Simulation summary

DFT-LDA gives orthorhombic HfPSe (Immm, No. 71) a mean atomic volume of 18 Å³ per atom. HSE06+D3(BJ) predicts that TiSTe (P-6m2) has a mean atomic volume of 21 Å³ per atom. r2SCAN meta-GGA gives rhombohedral intermetallic Pt₂Au₃ (R3̄m, No. 166) a mean atomic volume of 17 Å³ per atom. r2SCAN meta-GGA predicts that orthorhombic ordered Si₀.₅Ge₀.₁₂₅Sn₀.₃₇₅ (Amm2, No. 38) has a mean atomic volume of 26 Å³ per atom.